[DFT (r2SCAN)] Gd2CaO4 (#63): mean electron mass = 0.88 electron masses
[DFT (r2SCAN)] PdMgY2O6 (#148): mean electron mass = 3.20 electron masses
[DFT (r2SCAN)] MgBiO3 (#146): mean electron mass = 1.50 electron masses
[r²SCAN+U+rVV10] SnTiTlCl6 (#15): mean electron mass = 12.00 electron masses
[DFT (r2SCAN)] WBaN3 (#1): mean electron mass = 1.40 electron masses
[r²SCAN+rVV10] Cd2At3Br (#25): mean electron mass = 0.19 electron masses
[DFT (r2SCAN)] CaBePH (P3m1): mean electron mass = 0.55 electron masses
[r²SCAN+U] AcMnTeO6 (Cc): mean electron mass = 4.90 electron masses
[r²SCAN+U+rVV10] TiIn2F6 (#12): mean electron mass = 3.40 electron masses
[DFT (r2SCAN)] silver metavanadate (#63): mean electron mass = 1.50 electron masses
[r²SCAN+rVV10] C12H16O6 (P-1): mean electron mass = 11.00 electron masses
[r²SCAN+rVV10] YErNa2Se4 (#10): mean electron mass = 0.53 electron masses
[r²SCAN+rVV10] BiHoK2S4 (#10): mean electron mass = 0.47 electron masses
[r²SCAN+rVV10] C14H18Cl2N2 (#5): mean electron mass = 3.20 electron masses
[DFT (r2SCAN)] PbRb2GeO4 (#59): mean electron mass = 1.10 electron masses
[r²SCAN+U] Li2PbUCl8 (P-1): mean electron mass = 46.00 electron masses